MACE-MPA-0 (machine-learned potential) run on purple plague (AuAl2), Ge-on-Au substitution (Ge_{Au}), 1 in 8 finished: substitutional energy = 1.37 eV
r²SCAN run on monoclinic Hg3Cd2Se3Te2 (space group No. 8), Cl-on-Se substitution (Cl_{Se}) (site 3 of 3), 1 in 9 (remark: doubtful) finished: substitutional energy = -0.38 eV
r2SCAN+D3(BJ) run on 4Hb-TaSe2 (space group P63/mmc), Te substituting for Se (site 1 of 2), 1 in 24 finished: substitutional energy = 0.87 eV
PET-MAD-S 1.6 (machine-learned potential) run on cubic SnPtHf6 (space group No. 200), Cu-on-Pt substitution (Cu_{Pt}), 1 in 4 finished: substitutional energy = 2.48 eV